Computed values

H interstitial defect in a-In-Ga-Sn-Zn-O (In:Ga:Sn:Zn = 2:1:1:2 at.), mean over samples, Fermi level at the conduction band minimum, against ½H2 / r²SCAN (remark: a learned potential made the glass; not checked against measurements) / minimum formation energy among the sites for charge +1: -1.36 eV / ΔE_f(q = -1) at the lowest-energy site, with q = -1 limited to the hydride: 1.13 eV